Relaxed structures from a DFT study of V on Al's site at the threading mixed (a+c) dislocation in AlN (P63mc)

They can include metastable forms and reference structures, such as a clean host or a free molecule. Learned potentials proposed many of the starting structures, and made any amorphous part.

The defect in the dipole's cell (Al335N336V, net moment 2 μB), relaxed in r2SCAN:
672
Lattice="18.421 -18.8895 1.8583 18.7425 18.8895 -2.6399 0 0 9.9566" pbc="T T T"
N 13.558 11.776 -1.68
N 22.889 11.659 -1.555
N 16.71 11.739 -1.471
Al 27.485 7.238 -1.418
N 19.828 11.699 -1.432
N 15.308 14.5 -1.366
Al 25.934 9.856 -1.277
N 18.461 14.42 -1.255
N 21.548 14.378 -1.289
Al 26.064 4.585 -1.054
Al 24.431 7.212 -1.088
Al 13.505 9.934 -1.134
Al 15.112 7.2 -0.993
Al 22.871 9.875 -1.007
Al 24.456 12.522 -1.028
N 20.376 17.098 -0.985
N 17.291 17.152 -0.98
Al 18.258 7.214 -0.884
Al 21.364 7.204 -0.915
Al 16.656 9.919 -0.938
Al 19.784 9.897 -0.896
Al 15.146 12.654 -0.929
Al 27.884 2.04 -0.785
Al 16.833 4.513 -0.795
Al 19.955 4.519 -0.77
Al 23.031 4.524 -0.847
Al 18.298 12.601 -0.799
Al 21.401 12.571 -0.83
Al 34.48 0.98 -0.659
Al 31.401 1.252 -0.689
Al 24.835 1.862 -0.679
Al 18.678 1.819 -0.576
Al 21.763 1.822 -0.602
Al 16.945 15.331 -0.61
Al 20.059 15.284 -0.585
Al 29.562 -0.459 -0.549
Al 23.579 -0.873 -0.381
Al 26.632 -0.767 -0.395
N 31.869 4.676 -0.315
Al 18.888 18.008 -0.286
Al 25.44 -3.551 -0.097
Al 9.435 0.451 -0.073
Al 33.411 3.704 -0.106
V 28.672 -3.389 0.041
N 7.093 4.415 -0.013
N 30.514 -4.296 0.086
Al 6.544 0.775 0.051
Al 3.485 0.865 0.056
Al 27.194 -6.246 0.207
Al 13.178 -3.685 0.233
N 28.977 4.643 0.318
N 8.837 7.102 0.313
Al 5.426 3.536 0.387
N 10.374 4.27 0.486
N 27.436 7.251 0.462
N 10.41 9.918 0.477
Al 30.387 -6.146 0.6
N 8.713 -4.668 0.627
Al 8.617 3.433 0.604
N 25.895 9.882 0.607
Al 11.767 -6.376 0.705
Al 30.547 3.873 0.718
Al 7.196 6.208 0.706
N 11.966 7.116 0.665
N 7.168 -7.275 0.784
N 26.05 4.56 0.826
N 24.411 7.212 0.799
N 13.525 9.939 0.783
N 32.624 -1.599 0.891
Al 29.015 6.401 0.877
N 15.127 7.189 0.92
N 22.847 9.889 0.885
N 24.408 12.56 0.86
Al 10.255 -9.022 0.97
Al 10.269 -3.881 0.995
N 13.677 4.409 0.97
N 23.042 4.509 1.046
N 18.267 7.207 1.02
N 21.362 7.201 0.981
Al 27.469 9.007 1.033
N 16.663 9.923 0.969
N 19.776 9.905 1.004
N 15.157 12.668 0.981
Al 32.214 -3.436 1.09
N 27.935 1.951 1.1
N 16.854 4.493 1.113
N 19.972 4.505 1.131
Al 10.363 6.124 1.052
N 18.284 12.62 1.104
N 21.368 12.597 1.066
Al 8.741 -6.417 1.196
N 5.813 -4.575 1.159
N 34.488 1.029 1.247
N 31.416 1.378 1.209
N 24.868 1.825 1.221
Al 11.94 8.971 1.213
N 29.55 -0.551 1.323
N 12.499 1.609 1.331
N 15.605 1.76 1.317
N 18.701 1.799 1.326
N 21.789 1.802 1.298
Al 25.98 6.347 1.3
N 20.01 15.319 1.316
N 16.908 15.356 1.296
Al 27.619 3.743 1.379
Al 13.556 6.256 1.426
Al 24.405 8.986 1.364
Al 13.525 11.775 1.384
N 7.787 -1.97 1.494
N 20.525 -0.909 1.536
N 23.606 -0.899 1.519
N 26.667 -0.838 1.503
Al 12.16 3.437 1.545
Al 22.926 6.307 1.539
Al 15.079 9.018 1.47
Al 21.329 8.99 1.55
Al 22.905 11.653 1.534
N 4.715 -1.837 1.598
N 11.316 -1.333 1.632
N 14.352 -0.998 1.636
N 17.44 -0.92 1.572
Al 34.248 -0.807 1.59
Al 24.613 3.635 1.636
Al 16.714 6.312 1.602
Al 19.837 6.311 1.634
Al 18.221 9.012 1.584
Al 16.693 11.725 1.599
Al 19.825 11.687 1.647
N 18.844 18.049 1.613
N 22.319 -14.388 1.709
N 19.202 -14.34 1.721
Al 7.376 -3.752 1.722
N 22.35 -3.618 1.741
Al 31.311 -0.523 1.729
Al 15.321 3.58 1.722
Al 15.263 14.456 1.694
N 19.248 -3.615 1.759
N 25.489 -3.591 1.811
N 9.409 0.483 1.79
Al 18.45 3.612 1.778
Al 21.547 3.612 1.751
N 33.385 3.781 1.764
Al 18.436 14.392 1.818
Al 21.534 14.356 1.794
Al 18.828 -17.982 1.935
N 16.149 -14.271 1.875
N 20.932 -11.686 1.873
N 24.08 -11.735 1.936
N 22.552 -9.018 1.941
N 20.944 -6.317 1.882
N 24.071 -6.319 1.925
N 16.176 -3.636 1.866
N 6.552 0.816 1.941
Al 23.372 0.92 1.937
Al 26.473 0.999 1.873
Al 29.572 1.374 1.894
N 17.835 -11.645 1.968
N 19.432 -8.991 1.96
N 17.846 -6.309 1.963
Al 4.383 -3.646 1.973
N 28.719 -3.508 2.035
Al 14.126 0.831 2.012
N 3.503 0.895 1.954
Al 17.197 0.896 1.994
Al 20.282 0.906 1.977
Al 33.03 1.998 2.016
N 16.344 -8.98 2.129
N 25.698 -9.025 2.069
N 27.223 -6.264 2.115
N 13.153 -3.761 2.101
Al 17.271 17.117 2.094
Al 20.351 17.071 2.091
Al 20.727 -15.299 2.208
N 14.768 -11.609 2.24
N 14.78 -6.343 2.184
Al 19.019 -1.803 2.212
Al 22.104 -1.799 2.188
Al 25.195 -1.759 2.199
Al 28.294 -1.643 2.181
Al 11.169 0.52 2.177
Al 17.658 -15.261 2.285
Al 15.947 -1.826 2.285
Al 9.481 -1.488 2.33
Al 6.334 -1.02 2.274
Al 3.229 -0.927 2.327
N 5.449 3.572 2.294
Al 19.373 -12.582 2.447
Al 22.473 -12.617 2.425
N 13.268 -8.975 2.444
Al 20.82 -4.506 2.383
Al 23.943 -4.495 2.41
Al 12.897 -1.971 2.395
Al 20.985 -9.902 2.514
Al 19.408 -7.199 2.527
Al 22.511 -7.209 2.502
N 30.416 -6.155 2.511
Al 17.743 -4.507 2.456
N 8.63 3.435 2.494
N 30.415 3.71 2.488
Al 16.318 -12.537 2.634
Al 17.902 -9.879 2.617
Al 24.107 -9.929 2.564
Al 25.651 -7.194 2.614
N 11.716 -6.345 2.584
Al 27.132 -4.418 2.557
Al 8.185 1.591 2.648
N 7.224 6.227 2.616
N 11.725 -11.599 2.659
Al 16.347 -7.204 2.692
Al 14.72 -4.553 2.653
Al 5.103 1.741 2.652
Al 2.018 1.799 2.651
Al 27.249 -9.945 2.764
N 10.143 -3.664 2.766
Al 31.959 4.607 2.797
N 28.957 6.364 2.757
Al 14.841 -9.856 2.875
N 10.205 -8.997 2.851
Al 28.805 -7.123 2.89
N 27.422 8.983 2.917
Al 13.295 -12.485 3.029
Al 13.297 -7.21 3.007
N 32.177 -3.434 2.981
Al 7.097 4.375 3.05
N 10.418 6.126 2.975
N 8.687 -6.364 3.075
Al 11.703 -4.557 3.1
Al 30.443 -4.305 3.081
N 11.973 8.962 3.13
N 27.521 3.672 3.243
N 25.927 6.315 3.186
Al 11.788 -9.856 3.259
N 13.583 6.242 3.337
N 24.368 8.969 3.253
N 13.545 11.791 3.301
Al 10.261 -7.25 3.445
N 12.141 3.448 3.438
Al 29.088 4.62 3.432
N 22.886 6.283 3.434
Al 8.808 7.09 3.373
N 15.094 9.018 3.38
N 21.31 8.984 3.446
N 22.888 11.659 3.424
N 34.214 -0.768 3.483
N 24.548 3.594 3.526
N 16.709 6.299 3.507
N 19.813 6.294 3.534
N 18.218 9.012 3.487
Al 10.383 9.916 3.541
N 16.705 11.743 3.508
N 19.826 11.699 3.546
N 7.278 -3.667 3.588
N 31.289 -0.531 3.601
N 15.299 3.56 3.628
N 21.5 3.58 3.65
Al 10.421 4.298 3.572
Al 27.485 7.237 3.561
N 15.291 14.505 3.612
Al 8.831 -4.627 3.744
N 18.416 3.587 3.681
Al 11.948 7.127 3.725
Al 25.934 9.856 3.701
N 18.457 14.421 3.723
N 21.547 14.378 3.689
N 18.844 -17.95 3.836
N 23.323 0.88 3.838
N 26.423 0.955 3.772
N 29.525 1.319 3.78
Al 13.5 9.942 3.843
Al 7.216 -7.258 3.881
N 4.317 -3.601 3.865
N 14.099 0.797 3.908
N 17.161 0.863 3.893
N 20.238 0.872 3.877
N 33.018 2.048 3.895
Al 26.065 4.582 3.924
Al 24.431 7.211 3.89
Al 32.623 -1.662 3.959
Al 13.655 4.452 4.031
Al 15.111 7.203 3.985
Al 16.654 9.921 4.04
Al 22.871 9.875 3.971
Al 24.456 12.522 3.951
Al 15.139 12.658 4.049
N 20.374 17.098 3.993
N 17.288 17.154 3.998
N 20.744 -15.271 4.111
N 18.978 -1.837 4.111
N 22.065 -1.833 4.089
N 25.159 -1.8 4.097
N 28.249 -1.695 4.08
N 11.151 0.551 4.053
Al 23.033 4.522 4.131
Al 18.258 7.214 4.094
Al 21.364 7.204 4.063
Al 19.783 9.897 4.083
Al 21.4 12.571 4.148
N 17.664 -15.229 4.18
N 15.906 -1.865 4.181
N 9.423 -1.383 4.232
N 6.276 -0.967 4.177
N 3.176 -0.881 4.228
Al 27.887 2.032 4.196
Al 16.833 4.514 4.183
Al 19.956 4.519 4.209
Al 18.296 12.602 4.179
N 19.372 -12.561 4.344
N 22.486 -12.594 4.328
Al 5.827 -4.598 4.256
N 17.701 -4.535 4.35
N 20.79 -4.529 4.283
N 23.925 -4.518 4.316
N 12.878 -2.025 4.274
Al 34.478 0.978 4.318
Al 31.395 1.245 4.285
Al 24.841 1.854 4.298
N 20.981 -9.893 4.414
N 19.384 -7.207 4.424
N 22.503 -7.216 4.406
Al 29.568 -0.492 4.435
Al 12.5 1.674 4.402
Al 15.589 1.791 4.392
Al 18.679 1.818 4.402
Al 21.766 1.82 4.376
Al 16.942 15.334 4.367
Al 20.057 15.284 4.393
N 16.302 -12.513 4.52
N 17.881 -9.872 4.509
N 24.119 -9.923 4.471
N 25.662 -7.205 4.527
N 14.659 -4.588 4.537
N 27.122 -4.443 4.479
N 8.135 1.654 4.539
Al 17.359 -17.041 4.561
N 16.305 -7.216 4.581
Al 7.734 -2.045 4.592
Al 17.423 -0.896 4.649
Al 20.504 -0.89 4.613
Al 23.585 -0.876 4.598
Al 26.654 -0.799 4.577
N 1.974 1.842 4.551
N 5.061 1.788 4.552
N 27.277 -9.953 4.681
Al 4.684 -1.87 4.675
Al 11.287 -1.214 4.727
Al 14.338 -0.955 4.712
N 31.872 4.679 4.663
Al 18.887 18.008 4.693
Al 19.24 -14.374 4.803
Al 22.341 -14.417 4.783
N 14.803 -9.861 4.761
N 28.835 -7.134 4.808
Al 19.234 -3.597 4.837
Al 22.329 -3.599 4.814
N 13.252 -12.501 4.907
N 13.241 -7.237 4.891
Al 25.459 -3.561 4.874
Al 9.435 0.451 4.905
Al 33.41 3.703 4.872
Al 16.209 -14.312 4.967
Al 20.947 -11.699 4.951
Al 24.075 -11.747 5.004
Al 19.443 -8.989 5.042
Al 22.547 -9.015 5.015
Al 17.851 -6.296 5.047
Al 20.936 -6.304 4.959
Al 24.052 -6.303 4.999
N 11.62 -4.636 4.969
N 30.393 -4.281 4.982
Al 16.175 -3.61 4.951
Al 6.544 0.775 5.029
Al 3.485 0.865 5.034
N 7.094 4.416 4.966
Al 17.87 -11.66 5.055
N 11.741 -9.878 5.141
Al 25.678 -9.024 5.136
Al 28.655 -3.462 5.112
Al 16.372 -8.979 5.217
Al 27.194 -6.244 5.181
Al 13.178 -3.685 5.212
Al 14.824 -11.63 5.333
N 10.204 -7.28 5.324
Al 14.801 -6.323 5.278
N 28.978 4.646 5.293
N 8.838 7.104 5.292
Al 5.427 3.536 5.365
N 27.436 7.252 5.44
Al 13.312 -8.987 5.538
N 10.374 4.271 5.465
N 10.412 9.926 5.458
Al 30.363 -6.12 5.552
N 8.713 -4.669 5.606
Al 8.617 3.433 5.583
N 11.966 7.118 5.643
N 25.895 9.882 5.585
Al 11.767 -6.376 5.683
Al 30.551 3.879 5.692
Al 7.196 6.209 5.685
Al 11.786 -11.626 5.757
N 7.168 -7.276 5.762
N 26.049 4.563 5.804
N 24.41 7.213 5.777
N 13.523 9.944 5.759
N 24.408 12.56 5.838
Al 10.255 -9.022 5.948
N 32.618 -1.588 5.869
N 13.677 4.41 5.948
Al 29.016 6.403 5.855
N 15.126 7.191 5.898
N 16.663 9.924 5.947
N 22.847 9.89 5.863
Al 10.269 -3.881 5.973
N 23.04 4.51 6.024
Al 10.363 6.125 6.03
N 18.267 7.208 5.998
N 21.362 7.202 5.959
Al 27.469 9.008 6.011
N 19.776 9.906 5.982
N 21.368 12.597 6.044
N 15.157 12.672 5.959
N 5.813 -4.576 6.137
Al 32.212 -3.414 6.069
N 27.934 1.962 6.079
N 16.853 4.494 6.091
N 19.972 4.506 6.109
N 18.284 12.621 6.082
Al 8.741 -6.417 6.175
N 34.488 1.031 6.225
N 31.419 1.391 6.182
N 24.864 1.831 6.196
Al 11.94 8.974 6.19
N 29.545 -0.517 6.304
N 12.499 1.609 6.31
N 15.605 1.761 6.295
N 18.701 1.8 6.304
N 21.787 1.803 6.276
Al 25.979 6.35 6.278
Al 24.405 8.987 6.342
N 20.011 15.319 6.294
N 16.909 15.358 6.272
Al 27.619 3.751 6.356
Al 13.556 6.257 6.404
Al 15.078 9.02 6.447
Al 13.527 11.779 6.36
N 17.317 -16.998 6.459
N 7.786 -1.97 6.472
N 17.439 -0.92 6.55
N 20.524 -0.908 6.514
N 23.602 -0.896 6.497
N 26.651 -0.821 6.464
Al 12.16 3.438 6.524
Al 22.925 6.308 6.517
Al 21.329 8.991 6.528
Al 22.905 11.653 6.512
N 4.714 -1.837 6.576
N 11.316 -1.333 6.61
N 14.351 -0.998 6.615
Al 34.246 -0.803 6.569
Al 24.611 3.638 6.612
Al 16.714 6.313 6.579
Al 19.837 6.312 6.612
Al 18.22 9.012 6.562
Al 16.693 11.725 6.577
Al 19.825 11.688 6.625
N 18.844 18.049 6.591
N 22.32 -14.388 6.688
N 19.202 -14.34 6.699
Al 7.375 -3.752 6.7
N 19.247 -3.615 6.737
N 22.346 -3.617 6.718
Al 31.305 -0.508 6.709
Al 15.321 3.581 6.7
Al 21.547 3.613 6.729
N 33.386 3.784 6.743
Al 15.271 14.456 6.676
N 16.176 -3.636 6.844
N 25.474 -3.586 6.782
N 9.409 0.483 6.768
Al 26.467 1.009 6.843
Al 18.449 3.613 6.756
Al 18.437 14.393 6.797
Al 21.534 14.356 6.772
Al 18.827 -17.982 6.913
N 16.149 -14.272 6.853
N 20.932 -11.686 6.851
N 24.081 -11.734 6.914
N 17.835 -11.645 6.946
N 19.432 -8.991 6.939
N 22.552 -9.018 6.919
N 17.846 -6.309 6.942
N 20.943 -6.317 6.86
N 24.071 -6.317 6.905
N 6.552 0.816 6.919
N 3.503 0.895 6.933
Al 23.37 0.922 6.914
Al 29.576 1.396 6.873
N 25.698 -9.023 7.047
Al 4.383 -3.646 6.951
N 28.646 -3.449 7.019
Al 14.126 0.832 6.99
Al 17.197 0.896 6.972
Al 20.281 0.906 6.955
Al 33.032 2.003 6.993
N 16.344 -8.98 7.107
N 27.223 -6.255 7.09
N 13.153 -3.761 7.079
Al 28.272 -1.594 7.146
Al 17.271 17.118 7.073
Al 20.351 17.071 7.069
Al 20.727 -15.299 7.186
N 14.769 -11.608 7.218
N 14.78 -6.343 7.162
Al 19.018 -1.803 7.19
Al 22.101 -1.798 7.165
Al 25.191 -1.754 7.172
Al 11.169 0.52 7.155
Al 17.658 -15.261 7.263
Al 15.947 -1.826 7.263
Al 9.481 -1.488 7.308
Al 6.333 -1.021 7.252
Al 3.229 -0.927 7.305
N 5.449 3.572 7.272
Al 19.373 -12.582 7.426
Al 22.473 -12.617 7.404
N 13.268 -8.974 7.422
Al 17.743 -4.507 7.434
Al 20.817 -4.506 7.361
Al 23.936 -4.492 7.386
Al 12.897 -1.97 7.373
Al 20.985 -9.902 7.492
Al 24.108 -9.928 7.542
Al 19.408 -7.199 7.506
Al 22.511 -7.209 7.48
N 30.418 -6.122 7.484
Al 27.105 -4.405 7.526
N 8.63 3.435 7.472
N 30.413 3.715 7.461
Al 16.318 -12.538 7.612
N 11.726 -11.598 7.637
Al 17.902 -9.88 7.595
Al 25.653 -7.191 7.592
N 11.716 -6.345 7.562
Al 14.719 -4.553 7.631
Al 8.185 1.591 7.626
Al 5.103 1.741 7.63
Al 2.018 1.799 7.63
N 7.225 6.227 7.594
Al 27.25 -9.942 7.742
Al 16.347 -7.203 7.67
N 10.143 -3.664 7.744
N 28.957 6.365 7.736
N 10.205 -8.997 7.829
Al 31.958 4.608 7.775
Al 14.841 -9.856 7.853
Al 28.807 -7.109 7.864
N 27.422 8.983 7.895
Al 13.297 -12.484 8.007
Al 13.297 -7.21 7.985
N 32.18 -3.428 7.957
Al 7.097 4.375 8.028
N 10.418 6.126 7.953
N 8.687 -6.364 8.054
Al 11.703 -4.556 8.078
Al 30.484 -4.309 8.128
N 11.975 8.961 8.107
Al 11.788 -9.855 8.237
N 27.52 3.68 8.221
N 25.926 6.317 8.165
N 24.368 8.97 8.231
N 13.583 6.242 8.315
Al 10.262 -7.249 8.423
N 12.141 3.448 8.416
Al 29.089 4.621 8.412
N 22.885 6.284 8.412
Al 8.808 7.091 8.351
N 15.098 9.014 8.358
N 21.31 8.984 8.424
N 34.214 -0.766 8.462
N 24.546 3.599 8.504
N 16.71 6.298 8.485
N 19.814 6.294 8.512
N 18.219 9.01 8.465
Al 10.385 9.916 8.517
N 7.278 -3.667 8.566
N 31.286 -0.522 8.581
N 15.299 3.56 8.606
N 21.499 3.581 8.628
Al 10.421 4.297 8.55
Al 8.831 -4.627 8.723
N 26.412 0.975 8.745
N 18.416 3.587 8.66
Al 11.948 7.126 8.704
N 18.843 -17.95 8.815
N 4.317 -3.601 8.843
N 23.32 0.884 8.816
N 29.537 1.35 8.766
Al 7.216 -7.258 8.86
Al 32.622 -1.652 8.945
N 14.099 0.797 8.886
N 17.16 0.863 8.871
N 20.237 0.872 8.856
N 33.022 2.051 8.875
N 28.209 -1.586 9.014
N 11.15 0.551 9.031
Al 13.654 4.451 9.009
N 20.744 -15.271 9.089
N 18.977 -1.837 9.09
N 22.061 -1.832 9.067
N 25.152 -1.791 9.075
N 17.664 -15.228 9.159
Al 5.827 -4.598 9.234
N 15.906 -1.865 9.159
N 9.423 -1.383 9.211
N 6.276 -0.967 9.155
N 3.176 -0.881 9.206
N 19.373 -12.561 9.322
N 22.486 -12.594 9.307
N 17.7 -4.535 9.328
N 20.787 -4.529 9.261
N 23.917 -4.515 9.294
N 12.878 -2.025 9.252
N 20.981 -9.893 9.393
N 24.119 -9.923 9.45
N 19.384 -7.207 9.402
N 22.504 -7.216 9.384
N 27.08 -4.452 9.444
Al 12.5 1.674 9.38
Al 15.588 1.791 9.37
Al 17.359 -17.04 9.539
N 16.302 -12.512 9.499
N 17.881 -9.871 9.488
N 25.663 -7.206 9.505
N 14.658 -4.588 9.516
N 8.134 1.654 9.518
N 1.975 1.842 9.529
N 5.061 1.788 9.53
N 16.304 -7.216 9.559
Al 7.734 -2.045 9.57
Al 17.422 -0.896 9.627
Al 20.502 -0.889 9.591
N 27.278 -9.951 9.659
N 14.803 -9.861 9.739
Al 4.684 -1.87 9.653
Al 11.287 -1.214 9.705
Al 14.338 -0.955 9.69
Al 19.241 -14.373 9.781
Al 22.341 -14.417 9.761
N 28.844 -7.125 9.784
Al 19.233 -3.597 9.816
Al 22.324 -3.598 9.793
Al 16.209 -14.311 9.946
N 13.252 -12.5 9.886
Al 20.947 -11.699 9.929
N 13.241 -7.237 9.87
Al 20.936 -6.304 9.937
N 11.62 -4.636 9.947
Al 16.175 -3.61 9.929
Al 17.871 -11.659 10.033
Al 24.075 -11.747 9.983
Al 19.443 -8.989 10.02
Al 22.547 -9.015 9.994
Al 17.851 -6.296 10.025
Al 24.053 -6.302 9.976
N 11.741 -9.877 10.119
Al 25.678 -9.025 10.115
Al 16.372 -8.978 10.196
Al 14.824 -11.63 10.312
N 10.204 -7.28 10.303
Al 14.801 -6.322 10.256
Al 13.312 -8.986 10.517
Al 11.786 -11.625 10.736
N 17.318 -16.997 11.437
